Q: What does HSE12 give for La3AsP (C2/m)?
A: The mean atomic volume is 32.9 A^3/atom.

Q: What does r2SCAN+rVV10 give for Zn2F3I (Cm, monoclinic)?
A: The me* is 0.42 m₀.